DFT results

Formula  Symmetry  Case  Method  Remark  Maximum zone-center phonon frequency (no LO-TO splitting) [cm⁻¹]
URhGa5  P4/mmm  +2.4% uniaxial strain along [100], other dimensions held  MACE-MPA-0 (machine-learned potential)  without LO-TO splitting  240